ordered GeSe0.25Te0.75 (space group No. 65) / revTPSS (remark: doubtful: it includes the strain energy of another functional's geometry) / E_f -0.13 eV atom⁻¹
Ba2ZrSnO6 (space group No. 225) / DFT-HSE06 / E_f -2.86 eV atom⁻¹
BeCu2GeSe3S (space group No. 8) / DFT-PBEsol / E_f -0.39 eV atom⁻¹
TiAg2 (space group No. 129) / DFT-HSE06 (remark: doubtful: it includes the strain energy of another functional's geometry) / E_f -0.02 eV atom⁻¹